Calculated properties

HSE03 gives Sr2Rh5Sb4 (Fmmm) an average DOS within approximately ±0.4 eV of the Fermi level of 0.445 states/eV per atom.

r2SCAN meta-GGA predicts that ScNbCo2Sb2 (010) (Pmn21) (8.4 Å film) has a specific surface energy of 2.01 J m-2.

vdW-DF2 predicts that a substitutional zirconium impurity at the calcium site in CaCuIn2 (Cmcm) (1 in 8) (remark: doubtful: it includes the strain energy of another functional's geometry) has a substitutional energy of 1.71 eV.

HSE06 hybrid DFT predicts that La2PdAl2 (110) (C2/m) (8.4 Å film) has a computed VBM–CBM gap of 0.00 eV.